{"formula": "Rh2TiAl", "sg": "Fm-3m", "xc": "r²SCAN", "net magnetic moment [μB per atom]": 0.0}
{"formula": "Tl3NbS4", "sg": "I-43m", "xc": "G0W0@r²SCAN (with r²SCAN's spin-orbit coupling added)", "calculated least direct gap by G0W0 with spin-orbit coupling [eV]": 3.20, "calculated excess of the least direct gap over the band gap by G0W0 with spin-orbit coupling [eV]": 0.26}
{"formula": "RhTeI", "sg": "No. 164", "xc": "r²SCAN+rVV10", "formation energy [eV per atom]": -0.4}
{"formula": "NaBaH₃", "sg": "No. 167", "xc": "r²SCAN", "net magnetic moment [μB per atom]": 0.0}
{"formula": "W₁₂ZnC₁₁", "sg": "No. 187", "case": "compare: mixture", "xc": "BEEF-vdW", "formation energy in BEEF-vdW [eV per atom]": -0.083, "spread of the formation energy over BEEF-vdW's ensemble [eV per atom]": 0.145, "spread of the energy above the mixture of its competing phases [meV per atom]": 4, "share of the ensemble in which it lies below the mixture of its competing phases [%]": 0.0}
{"formula": "BaSrY₂Pd₄", "sg": "No. 25", "xc": "r²SCAN", "net magnetic moment [μB per atom]": 0.0}
{"formula": "K₆Zn₂O₅", "sg": "No. 136", "xc": "HSE", "calculated band gap [eV]": 2.8}
{"formula": "LaNiP(101̄2) surface", "sg": "No. 194", "xc": "RPBE", "adsorption energy of N by RPBE [eV]": -0.62}
{"formula": "NaAlGeO₄", "sg": "No. 7", "xc": "r²SCAN", "net magnetic moment [μB per atom]": 0.0}
{"formula": "Ni-doped Ti Σ7(213̄0) GB", "xc": "VASP (PBEsol)", "work of separation [J/m²]": 3.80, "segregation energy [eV per solute]": -0.853, "segregation energy of the least bound solute [eV]": -0.853}
{"formula": "HgSb₂S₄", "sg": "No. 12", "xc": "r²SCAN+rVV10", "density [g/cm³]": 5.05, "energy above competing phases [meV/atom]": 26, "cohesive energy [eV/atom]": 2.91}
{"formula": "LaRhGe", "sg": "No. 129", "xc": "r²SCAN", "volume [Å³ per atom]": 22}